Computed values

monoclinic Pt3PdGeSi3 (Pm, #6) by GGA-PBEsol => lattice constant a 5.601 Å, lattice constant b 3.608 Å, lattice constant c 5.987 Å
monoclinic PdBr2 (C2/c, #15) by HSE06@PBE => theoretical widest gap near the Fermi level 1.728 eV, theoretical gap between filled and empty levels 1.728 eV
rhombohedral WSeTe (R3m, #160) by DFT-LDA => theoretical band gap 0.74 eV
tetragonal NaPd3 (I4/mmm, #139) by PET-OMat-S (machine-learned potential) => energy of formation 0.00 eV/atom
Ga2Al3As4Sb (R3m), (11-20) surface, 4.1 Å film by GGA-PBEsol => ionization energy 5.39 eV
triclinic ZrCl4 (P-1, #2), bromine-on-chlorine substitution (1-fold site), on 1 of 24 sublattice sites by r²SCAN+D3(BJ) => substitution energy 0.40 eV
monoclinic Sn2MoWO10 (Pm, #6) by r2SCAN meta-GGA => energy of formation -1.76 eV/atom
orthorhombic SnGe2(010) (Imm2, #44), hydrogen-terminated film, 19.3 Å thick by PET-OMat-S (machine-learned potential) => surface energy relative to the bulk and H2 molecules 0.357 J/m²
monoclinic Hf2VS3Te3 (Cm, #8), atomically thin sheet, 1 monolayer by rev-vdW-DF2 (remark: doubtful) => mean distance to the nearest neighbour 2.563 Å, height between the outermost atoms 3.325 Å, lattice constant a 3.630 Å, lattice constant b 18.86 Å
trigonal PtSSe (P3m1, #156), neutral platinum vacancy (site 3 of 4), supercell size: 36 atoms, reference: pure elements by MACE-MPA-0 (machine-learned potential) (remark: doubtful: it includes the strain energy of another functional's geometry) => defect formation energy 1.68 eV
orthorhombic Al3InP2AsSb (Pmm2, #25) by GGA-PBE => mean electron mass 0.15 m_e
rock salt AgCl(110), 9.6 Å thick by GGA-PBEsol => ionization energy 5.46 eV; vs measured: AgCl (Fm-3m): ionisation energy = 6 eV (photoemission threshold)
BaCu2PAs (I4mm), (100) surface, 6.1 Å film by WC (remark: doubtful: it includes the strain energy of another functional's geometry) => surface energy 0.90 J/m2
monoclinic WMoTe4 (C2/m, #12), atomically thin sheet, 1 monolayer by DFT-LDA => hole mass (harmonic mean over directions) 0.551 m_e
trigonal Al2NP (P3m1, #156) by B3LYP => theoretical widest gap near the Fermi level 0.778 eV, theoretical gap between filled and empty levels 0.778 eV
monoclinic MgZn2Te3 (Cm, #8), neutral magnesium vacancy (site 1 of 2), supercell size: 36 atoms, reference: pure elements by rev-vdW-DF2 (remark: doubtful: it includes the strain energy of another functional's geometry) => defect formation energy 2.98 eV
rhombohedral NbSTe (R3m, #160) by PBE+D3(BJ) => density of states within about 0.2 eV of the Fermi level 1.051 states/eV per atom, mean Fermi velocity 2.079 10⁵ m/s
tetragonal LiBaGaP2 (I-4m2, #119) by MACE-MPA-0 (machine-learned potential) => energy of formation -0.79 eV/atom
B-Ta2O5 (C2/c, #15), nitrogen-on-oxygen substitution (site 1 of 3), 10% N-doped by DFT-LDA => net spin moment of the cell 1 μB, largest spin moment on one atom 0.249 μB
trigonal TaNb2CN2 (P3m1, #156), lead-on-niobium substitution (next to 3 C and 3 N), on 1 of 8 sublattice sites by GGA-PBE => substitution energy 6.32 eV
rhombohedral PdAu(10-10) (R-3m, #166), 4.9 Å thick by GGA-PBEsol => theoretical band gap 0.00 eV
monoclinic CSi4(010) (C2/m, #12), 5.2 Å thick by GGA-PBE (remark: doubtful: it includes the strain energy of another functional's geometry) => surface energy 1.24 J/m2
trigonal AlBNP(11-20) (P3m1, #156), 7.9 Å thick by GGA-PBE => electron affinity 3.49 eV
rock-salt CsCl (Fm-3m), Te substituting for Cl, 1 in 16 by revPBE+D3(BJ) => theoretical widest gap near the Fermi level 3.524 eV, theoretical gap between filled and empty levels 0.000 eV; vs measured: undoped CsCl (Pm-3m): band gap = 8.0 eV